Calculated properties

Compound & System & Theory & Remark & Result \\
\hline
glassy InGaZnO4 & O atom (bonded to 2 In, 1 Ga and 1 Zn; 3.21 Å from the defect) at an O vacancy (charge 0; the missing O was bonded to 1 In, 1 Ga and 1 Zn; nearest metals In at 1.8 Å, Zn at 1.9 Å, Ga at 2.3 Å, In at 2.9 Å and In at 3.5 Å) & HSE06 on r2SCAN geometries & such values missed their lab check; a learned potential made the glass & quadrupole coupling C_Q of ¹⁷O -2.76 MHz \\
extra Ga atom at an interstitial site inside free-standing monolayer GaTe & - & rev-vdW-DF2 & such values missed their lab check & transition level above valence band (+1/-1) 1.02 eV; transition level below conduction band (+1/-1) 0.43 eV; transition level relative to the vacuum level (+1/-1) -4.47 eV \\
one Hf atom on free-standing monolayer 1T-PtS2 with one S vacancy in the upper face & where it lands from above & r2SCAN+rVV10 & - & Bader charge of Hf 1.80 e; Hirshfeld moment of Hf 0.00 μB; net spin moment 0 μB; shortest Hf-Pt distance 2.48 Å \\
gas-phase dissociative ionization e⁻ + Ti(OMe)4 → Ti(OMe)3 + OCH3⁺ (rearranged) + 2 e⁻ & - & r2SCAN-D4//ωB97X-D3(BJ) & not checked against measurements & thermochemical threshold energy at 0 K 11.49 eV \\
ethylenediamine-assisted reaction Si(OH)2F-OSi(OH)3 + H2O (aq, Si-O cleavage, SiO2 cluster model) & plus 3 explicit H2O, etchant conc. 1 M, proceeding associatively & ωB97M-V/SMD//B3LYP-D4 & this method missed its lab check; the change with temperature is unreliable & Gibbs energy barrier at 80 °C (largest rise from the reactants or any minimum reached first) 38.2 kJ/mol; log10 of the Eyring rate per bond in s⁻¹ (80 °C, 1 mol/L of etchant) 7.2 \\
a 5-atom Ag cluster on Mo(110) & unreacted with the surface & DFT (PBEsol) & the same calculation in r2SCAN+rVV10 missed its lab check & energy of the heaped or upright form less the flat-lying form 0.98 eV \\
gaseous CF3SF5 & name: trifluoromethylsulfur pentafluoride & binary-encounter-Bethe (BEB) theory on Hartree-Fock orbitals with an ωB97M-V threshold & not checked against measurements; its ionization threshold is unsure & total electron-impact ionization cross section at 15 eV 0.0474 Å²; total electron-impact ionization cross section at 20 eV 0.368 Å²; total electron-impact ionization cross section at 30 eV 3.12 Å²; total electron-impact ionization cross section at 50 eV 7.16 Å²; total electron-impact ionization cross section at 70 eV 9.19 Å²; total electron-impact ionization cross section at 100 eV 10.4 Å² \\
the Si-terminated fluorite NiSi2(111) / 7 atomic planes of Ta-terminated rock-salt TaN(111) / Si-terminated fluorite NiSi2(111) junction & listed from the bottom up, matched at 3:4:3 surface cells, strained by up to 3%, each crystal's close-packed rows turned from the last one's by 30° then 30°, the two leads aligned & DFT (r2SCAN) & an idealized interface & interlayer spacing (between the lower NiSi2 and the TaN) 2.11 Å; shortest Si-N distance (between the lower NiSi2 and the TaN) 3.33 Å; shortest Si-Ta distance (between the lower NiSi2 and the TaN) 2.48 Å; shortest Ni-Ta distance (between the lower NiSi2 and the TaN) 2.94 Å \\